DFT results

With r²SCAN, we obtain for an O atom (bonded to 1 Ga and 2 Zn; to 1 In, 1 Ga and 2 Zn without the defect; 3.36 Å from the defect) at an O vacancy (charge +2; the missing O was bonded to 1 In, 1 Ga and 1 Zn; nearest metals In at 2.2 Å, Ga at 2.4 Å, Zn at 2.7 Å, Zn at 2.8 Å and In at 3.2 Å) in amorphous InGaZnO$_{4}$ (remark: such values missed their lab check; a learned potential made the glass) a ¹⁷O quadrupole coupling constant (C_Q) of 5.26 MHz and an EFG asymmetry parameter η of 0.27.
With HISS, we obtain for a substitutional nitrogen impurity (N_O) in an amorphous oxide of Ga and Zn in the atomic ratio 1:2 (4-fold O site, pre-defect Zn–O distances 1.96/1.97/1.99/2.00 Å) (remark: a learned potential made the glass; not checked against measurements, and a related check on crystals missed; one site in one model) a reaction energy E$_{r}$ for occupying the vacant O site from ½N$_{2}$ (charge state going from 0 to -1, electron chemical potential at the CBM, negative if downhill) of -0.50 eV and a reaction energy E$_{r}$ for occupying the vacant O site from ½N$_{2}$ (charge state going from +2 to -1, electron chemical potential at the CBM, negative if downhill) of -1.82 eV.
Calculations on Gd- and F-doped o-Hf$_{0.5}$Zr$_{0.5}$O$_{2}$ (Pca2₁), Gd on 6.25% of cation sites and F on 3.12% of anion sites (cell and ions relaxed to zero stress, single Hf$_{15}$Zr$_{15}$Gd$_{2}$O$_{62}$F$_{2}$ SQS cell) with r²SCAN (remark: not checked against measurements) yield a cell length a of 5.290 angstrom, a b-axis length of 5.075 angstrom and a lattice constant c of 5.109 angstrom.
With transition-state theory on ωB97M-V//PBE0-D3(BJ), we obtain for the gas-phase reaction RuCp(dmpd) + H2 → RuCpH + Hdmpd (dmpd: 2,4-dimethylpentadienyl) (remark: not checked against measurements; the saddle lies below the separated products; unsure, as CCSD(T) disagrees; oxidative addition wasn't searched) a common logarithm of the pseudo-unimolecular rate constant in s⁻¹ at 200 °C with the co-reactant at 100 Pa of -17.4, a common logarithm of the pseudo-unimolecular rate constant in s⁻¹ at 300 °C with the co-reactant at 100 Pa of -13.5 and a common logarithm of the pseudo-unimolecular rate constant in s⁻¹ at 400 °C with the co-reactant at 100 Pa of -10.9.
Calculations on the reaction cyclo[CH(O)CH2CH2CHCHCH]* + O* → cyclo[CCHCH(O)CH2CH2CH]* + OH* on W(110) with rev-vdW-DF2 (remark: this method missed its lab check) yield an activation energy relative to the separately adsorbed reactants of 1.49 eV.
With scalar-relativistic PBE0, we obtain for an isolated pair of neutral Cs and Bi atoms (lowest electronic state found, classical scattering by the repulsive part of the potential, by centre-of-mass energy) (remark: not checked against measurements) a momentum-transfer cross section at 100 eV of 6.69 Å², a momentum-transfer cross section at 300 eV of 4.23 Å², a momentum-transfer cross section at 1000 eV of 2.42 Å² and a momentum-transfer cross section at 3000 eV of 1.34 Å².
Calculations on an unsupported 5-cation-layer Hf$_{0.5}$Zr$_{0.5}$O$_{2}$ (111) slab cleaved from the monoclinic P21/c phase (alternate-plane Hf/Zr ordering, N-for-O substitution at 1 × (2 for 3) per 49 Å² of each face) with r2SCAN on r2SCAN+rVV10 geometries (remark: not checked against measurements) yield a surface formation energy (mean of both faces, relative to the crystal and free NH3 and H2O at 0 K) of 3.13 J m⁻², an E − E$_{ref}$ (ref.: bulk monoclinic P21/c with isolated NH$_{3}$ and H$_{2}$O at 0 K) of 956.5 meV per cation, a reaction energy per 3 O replaced by 2 N in the bare film, consuming NH$_{3}$ and releasing H$_{2}$O (negative if favorable) of 5.253 eV and an absolute value of the vacuum-level discontinuity across the film of 0.09 eV.
Calculations on Hf$_{0.5}$Zr$_{0.5}$O$_{2}$:(Y,Ta) in the polar Pca2₁ phase, on 3.12% and 3.12% of cation sites respectively (cell and ions relaxed to zero stress, single Hf$_{15}$Zr$_{15}$YTaO$_{64}$ SQS cell) with r2SCAN+rVV10 (remark: not checked against measurements) yield a cell length a of 5.254 angstrom, a b-axis length of 5.045 angstrom and a lattice constant c of 5.068 angstrom.
With ωB97M-V//r2SCAN+rVV10, we obtain for the ligand transfer F* + Hhfac → hfac* + HF, which hands hfac to a top In atom (originally bonded to 3 O and 3 F) on fluorinated (111) facet of bixbyite In$_{2}$O$_{3}$ carrying 3.4 F per square nanometre (A = 1.78 nm² per surface cell) (remark: not checked against measurements; the ligand ends on another atom) a reaction energy at infinite separation of both reactants and products of -0.49 eV.
With GGA-PBEsol, we obtain for polar orthorhombic (Pca21) HfO2 with Y on 6.25% of the cation sites and Nb on 6.25% of the cation sites ((001) film at 0% biaxial strain, one quasi-random Hf28Y2Nb2O64 cell) (remark: not checked against measurements) a cell length a of 5.236 angstrom, a b-axis length of 5.029 angstrom and a lattice constant c of 5.054 angstrom.
With CCSD(T)//ωB97X-D3(BJ), we obtain for the gas-phase ion-pair formation e⁻ + isoprene → CH2CHC(CH2)2⁺ (rearranged) + H⁻ + e⁻ (parent molecule: 2-methyl-1,3-butadiene) (remark: not checked against measurements) a thermochemical onset at 0 K of 11.22 eV.
Calculations on cubic Cs$_{2}$AgAuCl$_{6}$ [Fm$\bar{3}$m] (r²SCAN geometry) with PBEsol + Boltzmann transport with a constant mean free path (remark: the same calculation in r2SCAN missed its lab check; without dispersion, so weakly bound layers or chains may lie too far apart; the mean Hall coefficient's sign depends on the scattering that is assumed) yield a 295 K ordinary Hall coeff. (low field, − for electrons, + for holes) of -4.11 ×10⁻¹⁰ m³/C.
Calculations on one impact of a neutral 25 eV Ar atom on HfO$_{2}$($\bar{1}$11) (monoclinic, clean surface) (incident along the normal, aimed at a point 0.1 Å from the middle of the widest gap between the top atoms, on a line that passes 0.30 Å from O 2.0 Å below the top and 1.78 Å from Hf 1.5 Å below the top, slab at 0 K) with r2SCAN molecular dynamics (remark: not checked against measurements; one trajectory, not a mean) yield an Ar kinetic energy after reflection of 7.58 eV, an Ar energy retention on reflection of 30.3 %, an exit angle of the scattered Ar from the surface normal of 15 deg and an Ar scattering angle on reflection (0 = undeflected) of 165 deg.
Calculations on Ge on Ni's site in NiAl [Pm-3m] with GGA-PBEsol (remark: not checked against measurements) yield a defect formation energy relative to the lowest-energy Ge site at the Ni-rich limit where a native defect becomes spontaneous of 2.44 eV, a defect formation energy relative to the lowest-energy Ge site at the Al-rich limit where a native defect becomes spontaneous of 0.44 eV and a defect formation energy relative to the lowest-energy Ge site, with chemical potentials halfway between their extremes of 1.44 eV.
With r2SCAN+rVV10, we obtain for a polar orthorhombic Hf$_{0.5}$Zr$_{0.5}$O$_{2}$(001) thin film (space group Pca2_1) with cobalt-terminated CoSi$_{2}$(001) top and bottom electrodes shorted together (8 cation planes thick, ordered alloy, fluorite-type CoSi2 strained to fit the film, abrupt single-domain model, polarization counted from cubic fluorite, polarized from bottom to top, with one O moved from the film's outermost layer into the electrode at the bottom interface, one per 53 Å², neutral cell, planes counted from the interface that the polarization points away from) (remark: not checked against measurements; the electrode is strained by up to 5.1%) an out-of-plane polar cation–anion displacement δ$_{z}$ in cation plane 2 of 0.41 angstrom, an out-of-plane polar cation–anion displacement δ$_{z}$ in cation plane 3 of 0.38 angstrom, an out-of-plane polar cation–anion displacement δ$_{z}$ in cation plane 4 of 0.38 angstrom, an out-of-plane polar cation–anion displacement δ$_{z}$ in cation plane 5 of 0.38 angstrom, an out-of-plane polar cation–anion displacement δ$_{z}$ in cation plane 6 of 0.39 angstrom and an out-of-plane polar cation–anion displacement δ$_{z}$ in cation plane 7 of 0.41 angstrom.
With PBEsol at r2SCAN's lattice, we obtain for the vacancy–boron complex ($\mathrm{v_{C}}$–$\mathrm{B_{Si}}$) in 4H-SiC (4H polytype, charge -1, C1 symmetry, local vibrational mode: the highest of 2, mostly of atoms other than the defect's B, in a phonon gap) (remark: its lab check passed, but had no case like this) a mode frequency (harmonic) of 699 cm^-1.
Calculations on the indium–vacancy pair moving on the ruthenium sublattice in hcp Ru (path: the lowest for long-range travel) with r²SCAN (remark: a rival form or path lies close; the same calculation in PBEsol missed its lab check) yield a migration volume (positive if pressure raises the barrier) of 2.8 Å^3, a strain derivative of the migration barrier for biaxial strain in the (001) plane (tensile positive) of -98 meV/%, a (∂E$_{m}$/∂ε)_min over orientations, uniaxial stress along [100], tension positive of -73 meV/% and a maximum strain derivative of the migration barrier over orientations, uniaxial stress along [100] (tensile strain positive) of 17 meV/%.
Calculations on Cu_Si at the (112)[1$\bar{1}$0] STGB in C11b MoSi$_{2}$ (segregant areal density 2.44 nm^-2) with LAK + Landauer transport (remark: the same calculation in r2SCAN missed its lab check on pure metals' clean boundaries; may not be converged; sensitive to the cell, as the crystal has few channels) yield an additional specific resistance due to the solute of 11.4 fΩ m², a specific resistance of 27.7 fΩ m², a mean electron reflectance of 76.3 % and a Landauer conductance per unit cross-sectional area of 0.02752 ×10¹⁵ S/m².
With PBEsol on HSE06 geometries, we obtain for Pt on Si's site in alpha-quartz SiO2 [P3221] (charge +1, spin 1/2, about C2 symmetry, nucleus: Pt with 4 O at 1.83 to 1.89 Å, part of the defect and with the most spin) (remark: the ground state is unsure) a Voronoi spin population of the atom of 0.407 electrons.
Calculations on the reaction Si-H* + Ru(EtCp)(dmpd) → Si-Ru(dmpd)* + EtCpH (with further changes of bonds; Ru(EtCp)(dmpd) = (2,4-dimethylpentadienyl)(ethylcyclopentadienyl)ruthenium) on H-passivated Si(100)-2×1 with each dimer atom bonded to one H (slab cell with a surface area of 1.18 nm²) with HSE06-D3(BJ)//r2SCAN+rVV10 (remark: not checked against measurements; other bonds change too) yield a reaction energy including product desorption, relative to the separated reactants of 0.48 eV and a desorption energy of the gaseous by-product of 0.21 eV.
With rev-vdW-DF2, we obtain for the reaction NH3* → NH2* + H* on Rh(111) precovered with 6.0 N per nm² (1.01 nm² cell) (remark: this method missed its lab check on clean surfaces' barriers; the layer rearranges into a lower form than its reference; the layer has a lower arrangement that the search missed) a reverse activation energy relative to the separately adsorbed products of 1.05 eV.
With HSE, we obtain for the vacancy–fluorine complex ($\mathrm{v_{O}}$–$\mathrm{F_{O}}$) in theta-Al$_{2}$O$_{3}$ (charge-state-specific ground-state geometry) (remark: the supercell may bias an open shell's anisotropy; its two charges lie on unlike sites or axes; a charge isn't stable at this strain; not checked against measurements) a (0/-1) charge transition level above the VBM at +2% biaxial strain in the (001) plane of 5.581 eV.
With GGA-PBEsol, we obtain for monoclinic P21/c ZrO$_{2}$ (-2% biaxial strain relative to the polar phase's (101) plane, lowest-energy orientation for this phase) (remark: not checked against measurements; the monoclinic phase is strongly distorted) a minimum pseudocubic lattice parameter of 4.950 angstrom, a b$_{pc}$ (a$_{pc}$ ≤ b$_{pc}$ ≤ c$_{pc}$) of 5.204 angstrom and a long-axis lattice parameter of the pseudocubic cell of 5.471 angstrom.
Calculations on the C40 VSi2(0001) / 7 F atoms per nm² / C40 VSi2(0001) junction (listed from the bottom up, close-packed rows parallel) with r2SCAN + Landauer transport (remark: this method missed its lab check on sharp joins of pure metals; an idealized interface; its magnetic state is unsure; a lower structure may exist) yield a specific resistance of 7.53 fΩ m², a mean electron reflectance of 74.9 % and a Landauer conductance per unit cross-sectional area of 0.09953 ×10¹⁵ S/m².
Calculations on the reaction AlCpCl2* → AlCpCl* + Cl* on Al/Ir-terminated IrAl(110) with harmonic transition-state theory on r2SCAN+rVV10//rev-vdW-DF2 (remark: the same calculation in rev-vdW-DF2 missed its lab check on barriers; the saddle has no imaginary mode on a rigid slab) yield a decadic logarithm of the forward rate coefficient in s⁻¹ at 200 °C of 9.1, a decadic logarithm of the forward rate coefficient in s⁻¹ at 300 °C of 9.7, a decadic logarithm of the forward rate coefficient in s⁻¹ at 400 °C of 10.1, a common logarithm of the rate constant of the back reaction in s⁻¹ per site, at 300 °C and unit coverages of 9.2 and a common logarithm of the reaction probability per molecule striking the surface from the gas at 300 °C of 0.0.
Calculations on an O atom (bonded to 2 In and 2 Zn; 2.49 Å from the defect) at an O vacancy holding one H (charge -1; as H on metal; the missing O was bonded to 1 In, 1 Ga and 2 Zn; nearest metals In at 1.8 Å, Zn at 2.0 Å, Zn at 2.3 Å, Ga at 2.7 Å and Ga at 3.5 Å) in amorphous InGaZnO_x (In/Ga/Zn molar ratio 2/1/1) with r²SCAN (remark: such values missed their lab check; a learned potential made the glass; it may ionize in a larger cell; metals trap two of the electrons, and in HSE06 such forms are almost never as stable as charge +1) yield a ¹⁷O quadrupole coupling constant (C_Q) of -1.63 MHz and an EFG asymmetry parameter η of 0.73.
With r2SCAN-D4//ωB97X-D3(BJ), we obtain for dissociative ionization of gaseous Ir(C$_{2}$H$_{4}$)(CO) by electron impact to give Ir(CO) + C$_{2}$H$_{4}$⁺ + 2 e⁻ (remark: not checked against measurements) a thermochemical onset at 0 K of 11.95 eV.
With r2SCAN+rVV10//rev-vdW-DF2, we obtain for the surface reaction CH$_{2}$C(N)CHO* + O* ⟶ CH$_{2}$C(N)CO* + OH* on the Cu(111) slab (remark: not checked against measurements) a ΔE$_{rxn}$ (species adsorbed separately) of 0.37 eV.
Calculations on SiF2I2(ads) → SiFI2(ads) + F(ads) on Si-terminated C54-phase TiSi2(111) with RPBE//rev-vdW-DF2 (remark: a lower path, on which other bonds change too, may exist; only an estimate, as no saddle converged; the reactant is unbound in this method, so this means little) yield an activation barrier relative to the adsorbed reactant of 1.11 eV.
With CCSD(T)//ωB97X-D3(BJ), we obtain for Cl atom loss from gaseous BHCl to form BH (remark: not checked against measurements) a bond dissociation energy at 0 K of 4.28 eV.
Calculations on the gas-phase ion-pair formation e⁻ + Te(SiMe3)2 → Te(SiMe3)⁻ + SiMe3⁺ + e⁻ with r2SCAN-D4//ωB97X-D3(BJ) (remark: not checked against measurements) yield a thermochemical onset at 0 K of 6.94 eV.
With r²SCAN, we obtain for a Zn atom (bonded to 4 O; to 5 O without the defect; 3.51 Å from the defect) at an O vacancy holding one H (charge +1; as H on metal; the missing O was bonded to 2 In and 2 Zn; nearest metals Zn at 1.9 Å, In at 2.1 Å, In at 2.3 Å, Zn at 2.9 Å and Zn at 3.5 Å) in amorphous In-Zn mixed oxide with a molar In-to-Zn ratio of 1:2 (remark: such values missed their lab check; a learned potential made the glass) a QCC C_Q for Zn-67 of -17.5 MHz and an EFG asymmetry parameter η of 0.21.